First-principles data

With HSE, we obtain for the Ti₂HfC(100) surface [Cmmm, No. 65] (thickness t = 6.9 Å) a calculated E_g of 0.00 eV.
Calculations on a (010) surface slab of Co₂IrW (approximately 9 Å in thickness, {10-10}-oriented in the parent hexagonal frame, rhodium in place of the outermost iridium) with PBEsol+DMFT yield a calculated E_g of 0.00 eV.